Calculated properties

formula  symmetry  case  functional  remark  result
B8 AlAs  -  -1% uniaxial strain along [0001]  LDA+SOC  -  density of states within about 0.2 eV of the Fermi level 0.178 states/eV per atom; mean Fermi velocity 7.126 10⁵ m/s
Ru$_{7}$Rh  P$\bar{6}$m2  -  GGA-PBEsol  -  density of states within about 0.2 eV of the Fermi level 0.807 states/eV per atom
VS$_{2}$  P$\bar{6}$m2  -  r2SCAN+SOC  -  density of states within about 0.2 eV of the Fermi level 0.155 states/eV per atom; largest spin moment on one atom 1.006 μB; largest orbital moment on one atom, in size 0.007 μB
ThCu$_{2}$Sb$_{2}$  P$\bar{3}$m1  -  DFT-LDA  -  density of states within about 0.2 eV of the Fermi level 0.132 states/eV per atom
InGa$_{2}$N$_{2}$Sb  P3m1  on the lattice of InAl2N2Sb  DFT-LDA  -  density of states within about 0.2 eV of the Fermi level 0.188 states/eV per atom
CaPt$_{2}$AlSn  P4/nmm  -  r²SCAN  -  density of states within about 0.2 eV of the Fermi level 0.544 states/eV per atom; elastic constant C11 112.7 GPa; elastic constant C12 79.24 GPa; elastic constant C13 107.7 GPa; elastic constant C33 161.8 GPa; elastic constant C44 35.07 GPa
Fe$_{3}$Al$_{5}$  P4/mmm  -  GGA-PBEsol  doubtful: the average over energy may be far from the value at the Fermi level itself, and can even change the other way  density of states within about 0.2 eV of the Fermi level 0.672 states/eV per atom
Ti$_{4}$RuRh  P4/mmm  -  HSE  -  density of states within about 0.2 eV of the Fermi level 0.478 states/eV per atom
La$_{2}$FeScSe$_{6}$  Fm$\bar{3}$m  at 3 GPa  AM05  -  density of states within about 0.2 eV of the Fermi level 0.544 states/eV per atom; spin polarisation near the Fermi level -82.19 %; largest spin moment on one atom 0.833 μB
Zr2Al3  Fdd2  -3% biaxial strain in the (001) plane  rVV10  -  density of states within about 0.2 eV of the Fermi level 0.552 states/eV per atom; energy relative to the unstrained cell 26.25 meV/atom; mean in-plane stress, positive in tension -7.865 GPa
Hf$_{2}$Ni$_{2}$Au  P4/mbm  -  r²SCAN  -  density of states within about 0.2 eV of the Fermi level 0.512 states/eV per atom
Ta3Os  Pm-3n  -1.5% uniaxial strain along [110]  HSE  -  density of states within about 0.2 eV of the Fermi level 0.449 states/eV per atom